Simulation summary

MACE-MPA-0 (machine-learned potential) run on orthorhombic Al5N2P3 (space group Imm2, #44) finished: min. optical phonon freq. at Γ (imag. as negative) = 113.5 1/cm
DFT (PBEsol) run on alpha-zirconium (space group P63/mmc, #194) finished: electronic DOS in a window of about ±0.2 eV centered on the Fermi energy = 1.028 states/eV per atom, average Fermi velocity = 2.881 10⁵ m/s, direction-averaged ωp = 4.126 eV, ωp (basal plane) = 3.961 eV, free-carrier plasma energy in the c direction = 4.438 eV, directionally averaged resistivity–mean free path product = 12.59 10⁻¹⁶ Ω m²
MACE-MPA-0 (machine-learned potential) run on orthorhombic SiGe7 (space group Pmm2, #25) finished: E_form = 0.00 eV atom⁻¹
PW91 run on orthorhombic GeSi2O6 (space group C222, #21), at 3 GPa finished: calculated bandgap energy = 4.81 eV
BLYP run on tetragonal Sr2ZrTiO6 (space group I4/m, #87) finished: volume = 13.5 Å3/atom
DFT (r2SCAN) run on cubic MnFeCoIn (space group F-43m, #216) finished: electronic DOS in a window of about ±0.2 eV centered on the Fermi energy = 1.025 states/eV per atom, average Fermi velocity = 2.630 10⁵ m/s, degree of spin polarisation around EF = -61.41 %, maximum site-projected spin moment = 3.210 μB
rev-vdW-DF2 run on hexagonal MoReS2Se2 (space group P-6m2, #187) finished: electronic DOS in a window of about ±0.2 eV centered on the Fermi energy = 0.390 states/eV per atom
PET-OMat-S (machine-learned potential) run on Pb3Zn3TeS2Se3 (space group P31m) (remark: without LO-TO splitting) finished: maximum zone-center phonon frequency (no LO-TO splitting) = 283 1/cm
PET-OMat-S (machine-learned potential) run on rhombohedral Mo3Ru3Co (space group R3m, #160), -1.5% biaxial strain in the (0001) plane finished: volume = 14.0 Å3/atom
DFT (PBEsol) run on OsRuB4 (space group Pmm2), -2% biaxial strain in the (001) plane finished: electronic DOS in a window of about ±0.2 eV centered on the Fermi energy = 0.212 states/eV per atom, E_strain = 16.16 meV per atom, mean in-plane stress σ∥ (positive = tensile) = -14.99 GPa
DFT (PBE) run on orthorhombic GeZrO4 (space group Cmmm, #65) finished: directionally averaged hole effective mass (harmonic mean) = 1.800 mₑ
PBE+U run on monoclinic CsCoF3 (space group C2, #5) finished: net magnetic moment μ = 0.60 μB/atom
PET-MAD-S 1.6 (machine-learned potential) run on cubic cobalt aluminide (space group P213, #198) (remark: without LO-TO splitting) finished: maximum zone-center phonon frequency (no LO-TO splitting) = 422 1/cm
DFT-LDA run on monoclinic Zn2GaAl3O8 (space group Cm, #8), -3% uniaxial strain along [001] finished: calculated bandgap energy = 2.13 eV
vdW-DF2 run on YLuO3 (space group R-3c) finished: directionally averaged hole effective mass (harmonic mean) = 0.840 mₑ
DFT (PBE) run on triclinic HfZr3O8 (space group P1, #1) finished: longest center-to-vertex distance in the Hf coordination polyhedron = 2.265 Å